Calculated properties

formula & system & method & remark & defect segregation energy with respect to bulk RuAl (negative = bound) [eV] \\
\hline
diffusion of the Ru vacancy along the coincidence interface of RuAl(110) with Ti-terminated TiN(111) & domain-matched at 13:21 surface unit cells, 11.3° twist, TiN carrying strains of 1.7% and -1.2% & RPBE & the same calculation in r2SCAN missed its lab check; an idealized interface & -0.32 \\
diffusion of the interstitial C along the coincidence interface of RuAl(110) with O-terminated α-quartz SiO2(0001) & domain-matched at 10:6 surface unit cells, 0° twist, SiO$_2$ carrying strains of 1.1% and -1% & RPBE & the same calculation in r2SCAN missed its lab check; an idealized interface; some host atoms leave their sites in the lowest form; not relaxed in its magnetic state; the interface was relaxed in a higher electronic state & -0.62 \\